Crystal	System	Functional	Remark	Thermochemical threshold energy at 0 K [eV]
CH2I + Br⁺ + 2e⁻ channel in the electron ionization of gas-phase CH2BrI	-	CCSD(T)//ωB97X-D3(BJ)	-	14.37
the gas-phase dissociative electron attachment e⁻ + ReF4 → ReF3⁻ + F	-	B2GP-PLYP-D3(BJ)//ωB97X-D3(BJ)	not checked against measurements	2.71
gas-phase dissociative electron attachment e⁻ + CuCp(SMe2) → CuCp⁻ + Me2S	-	r²SCAN-D4//ωB97X-D3(BJ)	not checked against measurements; a structure keeps a stray imaginary mode	0.91
gas-phase dissociative electron attachment e⁻ + Ir(EtCp)(C2H4)2 → Ir(C2H4)2⁻ + EtCp	-	ωB97M-V//ωB97X-D3(BJ)	not checked against measurements	3.11
dissociative electron capture by gaseous ReI2 to give ReI + I⁻	-	CCSD(T)//ωB97X-D3(BJ)	not checked against measurements; a ground state's spin is unsure	0.34
the gas-phase dissociative ionization e⁻ + MoCpF2 → MoCpF⁺ + F + 2 e⁻	-	PBE0-D3(BJ)//ωB97X-D3(BJ)	not checked against measurements; a ground state's spin is unsure	11.32
dissociative electron capture by gaseous CFBr3 to give CBr3⁻ and atomic fluorine	-	PBE0-D3(BJ)//ωB97X-D3(BJ)	not checked against measurements	2.11
the gas-phase ion-pair formation e⁻ + Cu(NMe2)2 → Cu(NMe2)⁺ + NMe2⁻ + e⁻	-	ωB97M-V//ωB97X-D3(BJ)	not checked against measurements; a structure keeps a stray imaginary mode	8.66
the gas-phase dissociative ionization e⁻ + MgClBr → MgBr + Cl⁺ + 2 e⁻	-	ωB97M-V//ωB97X-D3(BJ)	not checked against measurements	17.76
dissociative electron capture by gaseous GeF2(NH2)2 to give GeF(NH2)2⁻ and atomic fluorine	-	r²SCAN-D4//ωB97X-D3(BJ)	not checked against measurements	3.43
gas-phase ion-pair formation e⁻ + C6H6 → Ph⁺ + H⁻ + e⁻	parent molecule: benzene	r²SCAN-D4//ωB97X-D3(BJ)	not checked against measurements	12.12
dissociative electron capture by gaseous Al(SiCl3)Cl2 to give Al(SiCl3)Cl⁻ and atomic chlorine	-	PBE0-D3(BJ)//ωB97X-D3(BJ)	not checked against measurements	2.22
the gas-phase dissociative ionization e⁻ + PH(tBu) → P(tBu)⁺ (rearranged) + H + 2 e⁻	-	r²SCAN-D4//ωB97X-D3(BJ)	not checked against measurements	10.18
gas-phase dissociative attachment (e + PO(OH) → OH + PO⁻)	-	B2GP-PLYP-D3(BJ)//ωB97X-D3(BJ)	not checked against measurements	3.60
dissociative electron ionisation of an isolated SiH(OH) molecule into Si(OH)⁺, atomic hydrogen and 2 outgoing electrons	-	r²SCAN-D4//ωB97X-D3(BJ)	not checked against measurements	9.82
SnF2 + O⁺ + 2e⁻ channel in the electron ionization of gas-phase SnOF2	-	CCSD(T)//ωB97X-D3(BJ)	not checked against measurements	15.52
gas-phase dissociative electron attachment e⁻ + RhCp → Rh + Cp⁻	-	r²SCAN-D4//ωB97X-D3(BJ)	not checked against measurements; a ground state's spin is unsure; an atom's spin-orbit lowering may be too small	1.43
dissociative electron ionisation of an isolated OsO2F molecule into OsOF⁺, atomic oxygen and 2 outgoing electrons	-	ωB97M-V//ωB97X-D3(BJ)	not checked against measurements; a ground state's spin is unsure; spin-contaminated	15.40
the gas-phase dissociative electron attachment e⁻ + GeH2FCl → GeHFCl⁻ + H	-	PBE0-D3(BJ)//ωB97X-D3(BJ)	not checked against measurements	0.57
dissociative electron capture by gaseous Si(SiCl3)Cl2 to give Si(SiCl3)Cl⁻ and atomic chlorine	-	ωB97M-V//ωB97X-D3(BJ)	not checked against measurements	1.10
gas-phase ion-pair formation e⁻ + MeSO3H → CH2SO2OH⁺ (as loosely held pieces) + H⁻ + e⁻	parent molecule: methanesulfonic acid	B2GP-PLYP-D3(BJ)//ωB97X-D3(BJ)	not checked against measurements; DFT may falsely share the charge between the ion's pieces	10.54
dissociative electron attachment to gas-phase HCNH forming CH⁻ and NH	parent molecule: iminomethyl radical	ωB97M-V//ωB97X-D3(BJ)	not checked against measurements	5.74
gas-phase dissociative electron attachment e⁻ + n-C3F7OCF=CF2 → CF3CFCF2OCFCF2⁻ (rearranged) + F	parent molecule: perfluoro(propyl vinyl ether)	ωB97M-V//ωB97X-D3(BJ)	not checked against measurements	1.34
gas-phase dissociative ionization e⁻ + Mo(allyl)3 → Mo(allyl)2 + allyl⁺ + 2 e⁻	-	B2GP-PLYP-D3(BJ)//ωB97X-D3(BJ)	not checked against measurements; a ground state's spin is unsure	10.78
gas-phase dissociative electron attachment e⁻ + BMeBr → BBr + CH3⁻	-	B2GP-PLYP-D3(BJ)//ωB97X-D3(BJ)	not checked against measurements	2.96
gas-phase electron-impact dissociative ionization Ag(C2H4) + e⁻ → Ag⁺ + C2H4 + 2e⁻	-	PBE0-D3(BJ)//ωB97X-D3(BJ)	not checked against measurements	7.73
gas-phase ion-pair formation e⁻ + NbO(OMe)3 → Nb(OMe)3⁺ + O⁻ + e⁻	-	B2GP-PLYP-D3(BJ)//ωB97X-D3(BJ)	not checked against measurements	12.05
dissociative electron capture by gaseous MoO2Br to give MoOBr + O⁻	-	PBE0-D3(BJ)//ωB97X-D3(BJ)	not checked against measurements	4.65
the gas-phase dissociative ionization e⁻ + SiF2Br → SiFBr + F⁺ + 2 e⁻	-	ωB97M-V//ωB97X-D3(BJ)	not checked against measurements	21.85
electron-induced ion-pair dissociation of gaseous Ru(C2H4)(CO)2 into C2H4⁺ and Ru(CO)2⁻	-	CCSD(T)//ωB97X-D3(BJ)	not checked against measurements	10.67
gas-phase dissociative electron attachment e⁻ + Mg(OEt)2 → Mg(OEt) + OEt⁻	-	B2GP-PLYP-D3(BJ)//ωB97X-D3(BJ)	not checked against measurements	2.41
electron-impact cracking of Si(SiH3)3 gas to Si(SiH3)2⁺ + SiH3 + 2e⁻	-	B2GP-PLYP-D3(BJ)//ωB97X-D3(BJ)	not checked against measurements	10.43